| crystal | system | theory | remark | isotropic ⁹³Nb hyperfine coupling a [MHz] |
|---|---|---|---|---|
| monoclinic hafnium(IV) oxide | Nb substituting for Hf neighboring an O vacancy, charge +2, spin 1/2, on the O site with 3 Hf at a mean 2.08 Å, about C1 symmetry, nucleus: Nb with 6 O at 1.92 to 2.24 Å, part of the defect and with the most spin | DFT-HSE06 | transition-metal guests' couplings missed their lab check; much of the isotropic part may be the PAW potential's error; the PAW potential put a test molecule's isotropic part far off; the orbital term is left out, and may be large | 151 |